DFT results

Ir3Pt (space group C2/m), Ag substituting for Pt, 1 in 9
functional: DFT-r2SCAN
substitutional energy: 0.66 eV

trigonal CoRu5Ni6Cu3 (space group P31m)
functional: PBEsol+DMFT
maximum PM-phase persistent d-shell moment: 0.407 μ_B
largest instantaneous d-shell magnetic moment: 1.558 μ_B
effective mass enhancement: 1.592

CsAlTe2 (space group I4/mcm), (100) surface, 13.4 Å film
functional: DFT-r2SCAN
surface energy per unit area: 0.19 J/m²

tetragonal manganese disilicide (MnSi2) (space group I4/mmm), (001) slab, 11.0 Å film
functional: DFT-r2SCAN
remark: doubtful
surface energy per unit area: 2.15 J/m²

Al3As2Sb (space group Pmn21), Sn substituting for Al (next to 4 As), 1 in 12
functional: DFT-HSE06
remark: doubtful
substitutional energy: 1.92 eV

rhombohedral Zn7Se5Te2 (space group R3m), neutral interstitial Se, 42-atom cell, from the pure elements
functional: vdW-DF-C09
remark: doubtful: it includes the strain energy of another functional's geometry
energy of formation: 1.83 eV

tetragonal SrLa4Se5(110) surface (space group I4/mmm), 6.0 Å film
functional: DFT-r2SCAN
DOS within ~0.2 eV of EF: 0.480 states/eV per atom

orthorhombic strontium iodide (SrI2) (space group Pbca), (010) slab, 7.6 Å film
functional: DFT-HSE06
calculated min. direct gap: 4.765 eV

monoclinic Ca4MgNbO6 (space group C2/m)
functional: DFT-PBEsol
mean atomic volume: 12.2 Å³ per atom

tetragonal CaAg2Zn2(100) surface (space group I4/mmm), 4.2 Å film
functional: DFT (LDA)
work function: 3.98 eV

TiSiSb, slab cut parallel to the (100) plane, about 9 Å thick (on the ordered crystal's own axes), with V for the outermost Ti
functional: DFT-r2SCAN
DOS within ~0.2 eV of EF: 0.572 states/eV per atom
spin polarization P close to the Fermi level: -7.67 %
largest local magnetic moment (spin contribution): 1.619 μ_B

hexagonal La3RuIn (space group P63/mmc)
functional: DFT-PBEsol
formation enthalpy: -0.39 eV per atom

tetragonal CsFeF4 (space group P4/nmm), neutral Fe-site vacancy, 24-atom cell
functional: DFT-HSE06
remark: not the ground state
calculated largest energy gap near the Fermi level: 2.063 eV
calculated ε(lowest unoccupied) − ε(highest occupied): 2.063 eV
net μ_spin per cell: 14 μ_B
largest local magnetic moment (spin contribution): 3.889 μ_B

tetragonal K2NaNbSe4(100) surface (space group I-42m), 15.9 Å film
functional: DFT-r2SCAN
remark: doubtful: the cells may differ in a second way, such as a distortion that only some of them made, so their differences needn't come from the stated change
electron affinity: 3.97 eV

Zr3Se4Te2, neutral Se-site vacancy (site 2 of 2) in a sheet, 27-atom cell
functional: TASK
work function: 4.50 eV

monoclinic MgZn5S4Se2 (space group Cm)
functional: DFT-HSE06
calculated largest energy gap near the Fermi level: 3.074 eV
calculated ε(lowest unoccupied) − ε(highest occupied): 3.074 eV